Calculations on the reaction Ru(tmm)(CO)3 → C7H5O3Ru* + H* (by C-H scission; Ru(tmm)(CO)3 = tricarbonyl(trimethylenemethane)ruthenium) at a full inhibitor layer of ethanethiol (bound by EtSH → C2H5S* + ½ H2; 6.3 per nm²) on bare ruthenium(0001) (cell footprint 1.57 nm²) with r2SCAN+rVV10 (remark: not checked against measurements; the inhibitors move aside, over an unknown barrier) yield a reaction energy from the separated reactants to the adsorbed products of 1.83 eV. Calculations on the elementary step CHCHCHCHCCC* + O* → CCHCHCHCCC* + OH* on Mo(110) with optB88-vdW//rev-vdW-DF2 (remark: not checked against measurements) yield a reaction energy E_rxn, non-interacting separate adsorbates of 0.69 eV.